First-principles data

| compound | system | functional | closest approach of the molecule's As to any surface H atom [angstrom] |
|---|---|---|---|
| Si(110):H with one Si–H bond per top-layer atom | AsH3 adsorbed, supercell area of 1.25 nm² | r²SCAN+rVV10 | 3.02 |